DFT results

Task: estimate the PBEsol on HSE06 geometries result for a Pb-for-Hf substitution in monoclinic HfO2 (charge +1, spin 1/2, about C1 symmetry, nucleus: O with 3 Hf at 2.04 to 2.16 Å, 2.72 Å from the atom with the most spin).
Answer: ¹⁷O hyperfine coupling (Axx + Ayy + Azz)/3 -6.71 MHz, anisotropic part b of the ¹⁷O hyperfine interaction (A∥ = a_iso + 2b) -14.6 MHz, quadrupolar coupling constant χ of oxygen-17 -1.42 MHz and net unpaired spin inside the atomic Voronoi polyhedron 0.095 electrons

Q: What does DD-PBE0 on HSE06 geometries give for F on O's site next to F on O's site in monoclinic ZrO2 (space group P21/c) (charge +1, spin 1/2, on the O site with 3 Zr at a mean 2.09 Å and the O site with 3 Zr at a mean 2.09 Å, about C1 symmetry, nucleus: O with 4 Zr at 2.16 to 2.26 Å, 3.91 Å from the atom with the most spin)?
A: The ¹⁷O hyperfine coupling (Axx + Ayy + Azz)/3 is -0.85 MHz, the anisotropic part b of the ¹⁷O hyperfine interaction (A∥ = a_iso + 2b) is -2.67 MHz, the quadrupolar coupling constant χ of oxygen-17 is -0.56 MHz and the net unpaired spin inside the atomic Voronoi polyhedron is 0.028 electrons.